[r²SCAN+rVV10] Al2O3-La2O3 glass (molar ratio 67:33) (remark: a learned potential made the glass): vibrational specific heat (harmonic, T = 100 K) = 0.197 kJ/(kg K), vibrational specific heat (harmonic, T = 150 K) = 0.300 kJ/(kg K), vibrational specific heat (harmonic, T = 200 K) = 0.384 kJ/(kg K), vibrational specific heat (harmonic, T = 250 K) = 0.451 kJ/(kg K), vibrational specific heat (harmonic, T = 300 K) = 0.503 kJ/(kg K), vibrational specific heat (harmonic, T = 400 K) = 0.572 kJ/(kg K)
[DFT-r2SCAN] Fe72B17Zr11 glass (remark: a learned potential made the glass): vibrational specific heat (harmonic, T = 100 K) = 0.229 kJ/(kg K), vibrational specific heat (harmonic, T = 150 K) = 0.317 kJ/(kg K), vibrational specific heat (harmonic, T = 200 K) = 0.367 kJ/(kg K), vibrational specific heat (harmonic, T = 250 K) = 0.398 kJ/(kg K), vibrational specific heat (harmonic, T = 300 K) = 0.418 kJ/(kg K), vibrational specific heat (harmonic, T = 400 K) = 0.440 kJ/(kg K)
[r²SCAN+rVV10] Hf0.51Al0.49O0.95N0.54 glass (remark: a learned potential made the glass): vibrational specific heat (harmonic, T = 500 K) = 0.421 kJ/(kg K), vibrational specific heat (harmonic, T = 600 K) = 0.439 kJ/(kg K)
[r²SCAN+rVV10] ZrO2-Nb2O5 glass (molar ratio 75.8:24.2) (remark: a learned potential made the glass): vibrational specific heat (harmonic, T = 100 K) = 0.182 kJ/(kg K), vibrational specific heat (harmonic, T = 150 K) = 0.286 kJ/(kg K), vibrational specific heat (harmonic, T = 200 K) = 0.366 kJ/(kg K), vibrational specific heat (harmonic, T = 250 K) = 0.426 kJ/(kg K), vibrational specific heat (harmonic, T = 300 K) = 0.469 kJ/(kg K), vibrational specific heat (harmonic, T = 400 K) = 0.525 kJ/(kg K)
[DFT-r2SCAN] W70Pd18Co12 glass (remark: a learned potential made the glass; some cells are partly ordered): vibrational specific heat (harmonic, T = 100 K) = 0.113 kJ/(kg K), vibrational specific heat (harmonic, T = 150 K) = 0.136 kJ/(kg K), vibrational specific heat (harmonic, T = 200 K) = 0.146 kJ/(kg K), vibrational specific heat (harmonic, T = 250 K) = 0.151 kJ/(kg K), vibrational specific heat (harmonic, T = 300 K) = 0.154 kJ/(kg K), vibrational specific heat (harmonic, T = 400 K) = 0.157 kJ/(kg K)
[r²SCAN+rVV10] HfO2-SiO2-Al2O3 glass (molar ratio 78.8:17.6:3.6) (remark: a learned potential made the glass): vibrational specific heat (harmonic, T = 500 K) = 0.370 kJ/(kg K), vibrational specific heat (harmonic, T = 600 K) = 0.385 kJ/(kg K)
[DFT-r2SCAN] Fe64Si20B16 glass (remark: a learned potential made the glass): vibrational specific heat (harmonic, T = 500 K) = 0.543 kJ/(kg K), vibrational specific heat (harmonic, T = 600 K) = 0.554 kJ/(kg K)
[r²SCAN+rVV10] In2O3-MgO glass (molar ratio 81.8:18.2) (remark: a learned potential made the glass): vibrational specific heat (harmonic, T = 100 K) = 0.168 kJ/(kg K), vibrational specific heat (harmonic, T = 150 K) = 0.246 kJ/(kg K), vibrational specific heat (harmonic, T = 200 K) = 0.305 kJ/(kg K), vibrational specific heat (harmonic, T = 250 K) = 0.347 kJ/(kg K), vibrational specific heat (harmonic, T = 300 K) = 0.376 kJ/(kg K), vibrational specific heat (harmonic, T = 400 K) = 0.413 kJ/(kg K)